Computed values

O on N's site next to S on N's site in BN [F-43m] (charge +1, spin 1/2, about Cs symmetry, nucleus: B with 2 N at 1.47 Å and 1 S at 1.70 Å, with the most spin) was studied in HSE06 hybrid DFT (remark: this charge is never the stable one), where its ¹¹B quadrupolar coupling constant CQ equals -0.88 MHz, its η_EFG equals 0.78, its site spin magnetisation (Voronoi-cell integration) equals 0.449 electrons, its Ns↑ − Ns↓ in the atom's PAW sphere equals 0.025 electrons and its PAW-sphere p spin population of the atom equals 0.292 electrons.